Computed values

GGA-PBEsol predicts that a Ba dopant on a Cs site in tetragonal CsO2 (1 in 8) has a substitution energy of -3.3 eV.
AM05 predicts that a Br dopant on a S site in ordered CdS0.25Te0.75 [Pmm2] (1 in 4) (remark: doubtful: it includes the strain energy of another functional's geometry) has a substitution energy of 0.5 eV.
SevenNet-0+D3(BJ) (machine-learned potential) gives a Zn dopant on a Ga site in chalcopyrite AgGaSe2 (1 in 10) a substitution energy of 0.3 eV.
r²SCAN+SOC predicts that an Y dopant on a Hf site (next to 3 S and 3 Se) in ordered HfSSe0.25Te0.75 [P3m1] (1 in 12) (remark: doubtful: it includes the strain energy of another functional's geometry) has a substitution energy of -0.6 eV.
GGA-PBEsol gives a Ge dopant on an Al site in BeLa3AlS7 [P6_3] (1 in 4) a substitution energy of 2.6 eV.
SCAN+rVV10 gives a Si dopant on a Tl site in AuTlS2 [P4/mbm] (1 in 8) (remark: doubtful: it includes the strain energy of another functional's geometry) a substitution energy of 3.3 eV.
r²SCAN+SOC predicts that Si substituting for Ga (14-fold site) in Ru3PtGa4 [R-3m] (1 in 16) (remark: doubtful: it includes the strain energy of another functional's geometry) has a substitution energy of -0.5 eV.
r²SCAN+SOC gives a Ga dopant on an Al site (site 2 of 2) in Ag3CuAl2 [P3m1] (1 in 8) (remark: doubtful: it includes the strain energy of another functional's geometry) a substitution energy of 0.1 eV.